DFT results

Calculations on Mn₂RhAu [Pmmm, No. 47] with r²SCAN yield a largest on-site spin moment (sphere-integrated) of 4.01 μ_B.
With r²SCAN, we obtain for Cs₄La₃PuO₈ [R-3m, No. 166] a c-axis hole effective mass of 27 mₑ.
Calculations on Ba₂YbReO₆ [Fm-3m, No. 225] with r²SCAN yield a total magnetic moment per atom of 0.00 μB per atom.
Calculations on ScRuCuAl [Pmmm, No. 47] with r²SCAN yield an interband contribution to ε_2 at 0.5 eV of 19, an interband contribution to ε_2 at 0.75 eV of 22, an interband contribution to ε_2 at 1 eV of 23, an interband contribution to ε_2 at 1.25 eV of 21, an interband contribution to ε_2 at 1.5 eV of 16 and an interband contribution to ε_2 at 2 eV of 16.
With r²SCAN+rVV10, we obtain for CsAgB₂Cl₈ [P-3, No. 147] a mean atoms-in-molecules (AIM) charge on Cs of 0.88 e, a mean atoms-in-molecules (AIM) charge on Ag of 0.66 e, a mean atoms-in-molecules (AIM) charge on B of 2.03 e and a mean atoms-in-molecules (AIM) charge on Cl of -0.70 e.
Calculations on KZrF₅ [P-1, No. 2] with HSE yield a calculated VBM–CBM gap of 8.10 eV.
With r²SCAN, we obtain for Ru₂NbSn [I4/mmm, No. 139] a Fermi-level DOS projected onto Ru 4d orbitals (per eV per Ru atom) of 0.47, a Fermi-level DOS projected onto Nb 4d orbitals (per eV per Nb atom) of 0.50, a Fermi-level DOS projected onto Sn 5s orbitals (per eV per Sn atom) of 0.023 and a Fermi-level DOS projected onto Sn 5p orbitals (per eV per Sn atom) of 0.13.
With r²SCAN, we obtain for BaCo2Ga6Al3 [P6/mmm] a CIE 1976 lightness of 82, a redness (a*) of -1, a color parameter b* of 1 and a C* value in CIELAB color space of 1.
With r²SCAN, we obtain for MgCuIn₂ [Cmcm, No. 63] an interband contribution to ε_2 at 3 eV of 12 and an interband contribution to ε_2 at 5 eV of 3.0.
Calculations on C₈H₁₄N₄S [P-1, No. 2] with r²SCAN+rVV10 shifted to the HSE06 gap yield an energy at which direct absorption first reaches 1 per micrometre of 4.49 eV, a calculated blueshift of the absorption onset from the bandgap of 0.01 eV, an energy at which direct absorption first reaches 10 per micrometre of 4.64 eV, a direct contribution to the absorption coefficient at 589 nm of 0.00 per μm and an ideal PCE at 0.5 μm absorber thickness (direct transitions only) of 0.0 %.
Calculations on CsVMoF₆ [Imma, No. 74] with r²SCAN+U yield a shortest Mo–F distance of 2.05 Å, a shortest V–F distance of 2.05 Å and a shortest Cs–F distance of 3.04 Å.
Calculations on Ag₃PuI₂F₆ [C2/m, No. 12] with r²SCAN+U yield a hull distance of 114 meV per atom and a ρ_calc of 5.90 g/cm³.
Calculations on TlHfH₂Cl₈ [C2/m, No. 12] with r²SCAN+rVV10 yield a total magnetic moment per atom of 0.00 μB per atom.
With r²SCAN+rVV10 shifted to the HSE06 gap, we obtain for Ti(NO₃)₄ [P2₁/c, No. 14] an energy at which direct absorption first reaches 1 per micrometre of 4.72 eV, a calculated blueshift of the absorption onset from the bandgap of 0.03 eV, an energy at which direct absorption first reaches 10 per micrometre of 5.28 eV, a direct contribution to the absorption coefficient at 589 nm of 0.00 per μm and an ideal PCE at 0.5 μm absorber thickness (direct transitions only) of 0.0 %.
With r²SCAN+rVV10 shifted to the HSE06 gap, we obtain for C₁₂H₁₄Cl₂N₂ [Pnnm, No. 58] a n(0) of 1.83, an ε_inf of 3.36, a refractive index at 589 nm of 1.92, a long-wavelength birefringence of 0.195, a Δn(589 nm) of 0.236 and an Abbe value of 9.9.
Calculations on Ca₂PdGa [P2₁/m, No. 11] with r²SCAN yield a g(E_F) of 0.50 per eV per atom.